carbon (space group Fd-3m), point defect Sn_C, neutral point defects, number density 1·10²⁰ cm⁻³ by PBEsol (partly with r²SCAN force constants) + T-matrix and Boltzmann transport (remark: the same calculation in r2SCAN missed its lab check; from a small supercell, whose images affect the defect strongly) -> lattice thermal conductivity at 200 K 632 W/(m K), lattice thermal conductivity at 400 K 440 W/(m K), lattice thermal conductivity at 600 K 398 W/(m K)
3C-silicon carbide (space group F-43m), point defect Te_C, charge state +2, free-carrier scattering neglected, defect concentration 1 × 10²⁰ cm⁻³ by HSE06 (partly with r²SCAN force constants) + T-matrix and Boltzmann transport (remark: the same calculation in r2SCAN missed its lab check on dopants that give free carriers; the defect's scattering is probably a little low; may not be converged in the phonon mesh) -> lattice thermal conductivity at 200 K 225 W/(m K), lattice thermal conductivity at 400 K 150 W/(m K), lattice thermal conductivity at 600 K 113 W/(m K)
silicon-I, point defect Pt_Si, net charge +1, 1 unpaired e⁻, 1E20 defects/cc, free-carrier scattering omitted by r²SCAN + T-matrix and Boltzmann transport (remark: this method missed its lab check on dopants that give free carriers; leaves out scattering by the defect's spin or reorientation; rough, as its electronic state depends on the k-points) -> lattice thermal conductivity at 200 K 54.3 W/(m K), lattice thermal conductivity at 400 K 36.5 W/(m K), lattice thermal conductivity at 600 K 28.1 W/(m K)
indium gallium zinc oxide (space group R3m), Ga vacancy, ordered structure, charge state -3, phonon-carrier scattering neglected, defect concentration 1×10²⁰ cm⁻³, directionally averaged by r²SCAN + T-matrix and Boltzmann transport (remark: this method missed its lab check on dopants that give free carriers; the defect's scattering is probably a little low; the real, disordered material conducts heat much less well; a lower structure may have been missed; this charge state may not be the stable one) -> lattice thermal conductivity at 200 K 25.8 W/(m K), lattice thermal conductivity at 400 K 13.0 W/(m K), lattice thermal conductivity at 600 K 8.91 W/(m K)
zinc-blende boron phosphide, point defect Na_i, charge state +1, free-carrier scattering neglected, defect concentration 1 × 10²⁰ cm⁻³ by PBEsol (partly with r²SCAN force constants) + T-matrix and Boltzmann transport (remark: the same calculation in r2SCAN missed its lab check on dopants that give free carriers) -> lattice thermal conductivity at 200 K 406 W/(m K), lattice thermal conductivity at 400 K 182 W/(m K), lattice thermal conductivity at 600 K 127 W/(m K)
hexagonal gallium nitride, point defect Zn_Ga, charge state -1, free-carrier scattering neglected, defect concentration 1 × 10²⁰ cm⁻³, directionally averaged by PBEsol (partly with r²SCAN force constants) + T-matrix and Boltzmann transport (remark: the same calculation in r2SCAN missed its lab check on dopants that give free carriers; the defect's scattering is probably a little low) -> lattice thermal conductivity at 200 K 291 W/(m K), lattice thermal conductivity at 400 K 130 W/(m K), lattice thermal conductivity at 600 K 84.5 W/(m K)
zinc-blende GeSi, point defect Zn_Ge, ordered host, 1×10²⁰ defects per cm³ in charge state -2, excluding free-carrier scattering by HSE06 (partly with r²SCAN force constants) + T-matrix and Boltzmann transport (remark: the same calculation in r2SCAN missed its lab check on dopants that give free carriers; the real, disordered material conducts heat much less well) -> lattice thermal conductivity at 200 K 124 W/(m K), lattice thermal conductivity at 400 K 67.6 W/(m K), lattice thermal conductivity at 600 K 47.8 W/(m K)
wurtzite ZnO (space group P63mc), As on O's site, neutral, 1 unpaired electron, 1e20 defects/cm³, averaged over directions by PBEsol (partly with r²SCAN force constants) + T-matrix and Boltzmann transport (remark: the same calculation in r2SCAN missed its lab check; leaves out scattering by the defect's spin or reorientation; sensitive to a small gap between the defect's levels) -> lattice thermal conductivity at 200 K 32.1 W/(m K), lattice thermal conductivity at 400 K 18.2 W/(m K), lattice thermal conductivity at 600 K 12.5 W/(m K)
wurtzite beryllium oxide (space group P6_3mc), Be vacancy, charge state -2, free-carrier scattering neglected, defect concentration 1 × 10²⁰ cm⁻³, directionally averaged by PBEsol (partly with r²SCAN force constants) + T-matrix and Boltzmann transport (remark: the same calculation in r2SCAN missed its lab check on dopants that give free carriers; the defect's scattering is probably a little low; a lower structure may have been missed; this charge state may not be the stable one) -> lattice thermal conductivity at 200 K 294 W/(m K), lattice thermal conductivity at 400 K 147 W/(m K), lattice thermal conductivity at 600 K 102 W/(m K)
zinc-blende gallium arsenide, point defect Zn_i, charge state +2, free-carrier scattering neglected, defect concentration 1 × 10²⁰ cm⁻³ by HSE06 (partly with r²SCAN force constants) + T-matrix and Boltzmann transport (remark: the same calculation in r2SCAN missed its lab check on dopants that give free carriers; the defect's scattering is probably a little low) -> lattice thermal conductivity at 200 K 36.4 W/(m K), lattice thermal conductivity at 400 K 20.8 W/(m K), lattice thermal conductivity at 600 K 14.7 W/(m K)
zinc-blende aluminum arsenide, point defect Si_Al, charge state +1, free-carrier scattering neglected, defect concentration 1 × 10²⁰ cm⁻³ by HSE06 (partly with r²SCAN force constants) + T-matrix and Boltzmann transport (remark: the same calculation in r2SCAN missed its lab check on dopants that give free carriers; the defect's scattering is probably a little low) -> lattice thermal conductivity at 200 K 114 W/(m K), lattice thermal conductivity at 400 K 55.2 W/(m K), lattice thermal conductivity at 600 K 35.4 W/(m K)
wurtzite aluminum nitride, point defect Fe_Al, isotropic average, defect density 1e20 cm-3, +1 charge state, 4 unpaired spins, electron-phonon scattering not included by r²SCAN + T-matrix and Boltzmann transport (remark: this method missed its lab check on dopants that give free carriers; the defect's scattering is probably a little low; leaves out scattering by the defect's spin or reorientation; sensitive to a small gap between the defect's levels) -> lattice thermal conductivity at 200 K 227 W/(m K), lattice thermal conductivity at 400 K 118 W/(m K), lattice thermal conductivity at 600 K 83.5 W/(m K)